Simulation summary

orthorhombic Br₂CrGaS₂ (space group Pmm2, no. 25) by r2SCAN -> magnetization M 0.50 μ_B/atom
antifluorite dirubidium sulfide (space group Fm3̄m, no. 225) by PBE -> arithmetic mean of the Voigt and Reuss shear moduli 7.54 GPa, VRH Young's modulus 19.51 GPa, c11 29.23 GPa, c12 8.95 GPa, c44 6.18 GPa
GeS₂Se₂Sn, 2D slab, -1% uniaxial strain along a shortest lattice vector by PBEsol -> energy difference ΔE with respect to the unstrained lattice 0.859 meV/atom, uniaxial membrane stress (negative in compression) -0.720 N/m
rhodplumsite (Pb₂Rh₃S₂), +2% biaxial strain in the (0001) plane by r2SCAN -> calculated bandgap 0.00 eV
α-elemental iron by LDA -> magnetization M 2.20 μ_B/atom [expt.: saturation moment per atom 2.2 μB (bcc, 0 K)]
LaAl3C3 (space group P63/mmc), +2.4% biaxial strain in the (0001) plane by PBEsol -> lattice parameter a 3.556 angstrom, c lattice constant 17.65 angstrom, D_calc 4.397 g/cm^3, mean nearest-neighbor separation 2.148 angstrom, smallest first-neighbour distance of carbon 1.986 angstrom, maximum distance from C to its first-shell neighbors 2.160 angstrom
monoclinic HfO₈Si₂Zr (space group P2, no. 3) by PBEsol -> electron band mass 0.94 m_0
orthorhombic ReS₄Sn (space group Imma, no. 74) by MACE-MPA-0 (machine-learned potential) (remark: without LO-TO splitting) -> highest Γ-point phonon frequency 314 1/cm